Computed values

potassium actinium selenide KAc5Se8 in I-4
functional: r²SCAN+rVV10
volume: 29.6 Å³/atom

scandium gallium oxide Sc3GaO6 in R-3
functional: r²SCAN+rVV10
depth of the self-trapped hole's level: 1.52 eV
hole self-trapping energy: 0.44 eV

Sc5As4Te in Immm
functional: r²SCAN+rVV10
volume: 21.2 Å³/atom

YZn8Ti7F48 in R-3
functional: DFT (r2SCAN)
energy of formation: -3.25 eV/atom